Calculated properties

When Cu₂O (Cmcm, #63) is calculated with DFT (r2SCAN), the mean Bader atomic volume of copper is 14.1 Å3 and the mean Bader atomic volume of oxygen is 11.0 Å3.
We ran DFT (r2SCAN) on Y₂NbIr₄Ga₃ (P-4m2, #115) and found that its interband part of Im ε(ω) at a photon energy of 3 eV is 14 and its interband part of Im ε(ω) at a photon energy of 5 eV is 9.7.
When SrCaMnTiO₆ (Pma2, #28) is calculated with r²SCAN+U, the Néel transition temperature is 42 K, the mean-field transition temperature TMF is 91 K, the paramagnetic Curie–Weiss temperature is -111 K, the spin-wave bandwidth is 16 meV, the highest magnon speed is 6.6 km s⁻¹ and the velocity of the slowest spin waves is 1.6 km s⁻¹.
We ran DFT (r2SCAN) on Li2UMo2O10 (P-1) and found that its mean Bader atomic volume of lithium is 3.2 Å3, its mean Bader atomic volume of uranium is 15.1 Å3, its mean Bader atomic volume of molybdenum is 11.0 Å3 and its mean Bader atomic volume of oxygen is 18.1 Å3.
We ran DFT (r2SCAN) on CaSi2 (I41/amd) and found that its bulk modulus B0 is 66 GPa.
We ran r²SCAN+rVV10 on La₂YbSe₄ (I-42d, #122) and found that its average Bader charge of La is 1.80 e, its average Bader charge of Yb is 1.53 e and its average Bader charge of Se is -1.28 e.
We ran DFT (r2SCAN) on Zr₆PdIn₂ (P-62m, #189) and found that its density of states at the Fermi level is 0.90 per eV per atom.
When Y₂Cu₂Zn (Immm, #71) is calculated with DFT (r2SCAN), the calculated band-gap energy is 0.00 eV.
We ran r²SCAN+rVV10 on NaLiGeBr₄ (Imma, #74) and found that its electron effective mass m* is 0.57 m_0.
We ran r²SCAN+rVV10 shifted to the HSE06 gap on CsAuS₃ (C2/c, #15) and found that its refractive index along the b axis at 589 nm is 2.25, its refractive index at 5° from [001] at a wavelength of 589 nm is 2.31 and its refractive index at 589 nm nearly normal to the bc plane is 2.63.
We ran DFT (r2SCAN) on LaYMgZn (P4mm, #99) and found that its logarithmic derivative of the magnetic moment with respect to volume is 5.41 and its bulk modulus is 44.0 GPa.
We ran r²SCAN+rVV10 on C15H16F3NO4 (P-1) and found that its heat of formation is -0.44 eV per atom.
When RbEuHgSe3 (Cmcm) is calculated with r²SCAN+rVV10, the density of states at the Fermi level is 0.49 per eV per atom.
When Li2Pb2NpO6 (P-3) is calculated with r²SCAN+rVV10 shifted to the HSE06 gap, the RI (long-wavelength limit) is 2.13, the high-frequency dielectric constant ε∞ is 4.52, the refractive index at 589 nm is 2.21, the long-wavelength refractive-index anisotropy is 0.006, the 589 nm birefringence is 0.010 and the V-number is 18.
When CdCl₂·H₂O (Cmcm, #63) is calculated with r²SCAN+rVV10 shifted to the HSE06 gap, the refractive index along the a axis at 589 nm is 1.80, the refractive index along the b axis at 589 nm is 1.76 and the refractive index at 589 nm for light polarized along c is 1.79.
We ran DFT (r2SCAN) on CuAu12Zn3 (P4/mmm) and found that its copper electric field gradient (Vzz) is 0.17 ×10²¹ V/m², its electric field gradient asymmetry η at the copper nucleus is 0.00, its Cu NQCC (absolute value) is 0.884 MHz and its highest NQR transition frequency for Cu is 0.442 MHz.
When Ca3Ni2Cu2Sb4 (P-3m1) is calculated with DFT (r2SCAN), the free-carrier plasma energy without interband screening is 3.19 eV, the unscreened plasma energy (minimum over polarisation directions) is 0.60 eV, the energy of the lowest plasmon mode is 13.84 eV, the percentage of solar radiation absorbed by an opaque slab is 57 %, the T_lum (film thickness 10 nm) is 41 % and the spectral width of the hyperbolic regime is 0.58 eV.
When Y₃Pd₅ (P-62m, #189) is calculated with DFT (r2SCAN), the Fermi-level DOS projected onto Y 4d orbitals (per eV per Y atom) is 0.60 and the Fermi-level DOS projected onto Pd 4d orbitals (per eV per Pd atom) is 0.19.
We ran r²SCAN+rVV10 on Ba₂Pd₃SnSb₄ (P-4m2, #115) and found that its absorptive part ε2 of the interband dielectric function averaged from 800 to 2500 nm is 34.
When CaPtGeO₆ (P-31c, #163) is calculated with DFT (r2SCAN), the number of electrons in occupied 2p states per O atom is 4.9 and the centre of gravity of the occupied O 2p states with respect to the top of the valence band is -2.96 eV.
We ran DFT (r2SCAN) on Rb₂Ag(CO₃)₂ (C2/m, #12) and found that its heat of formation is -1.49 eV per atom.
When Ca3RhIn (Fmmm) is calculated with DFT (r2SCAN) (remark: metallic, and in good metals electrons carry most of the heat), the B/G is 3.45, the longitudinal speed of sound is 3.65 km s⁻¹, the S-wave velocity VS is 1.67 km s⁻¹, the vm is 1.88 km s⁻¹, the T_Debye is 187 K and the lower limit of lattice thermal conductivity is 0.43 W/(m K).
We ran r²SCAN with spin–orbit coupling on Sb5O6(PO4) (P212121) and found that its valence-band spin splitting is 9 meV, its spin-splitting coefficient αVB is 0.08 eV Å, its SOC-induced conduction-band spin splitting is 83 meV and its conduction band spin splitting parameter αc is 0.57 eV Å.
We ran DFT (r2SCAN) on V₂Os₃Si₂ (R3m, #160) and found that its interband part of Im ε(ω) at a photon energy of 3 eV is 28 and its interband part of Im ε(ω) at a photon energy of 5 eV is 14.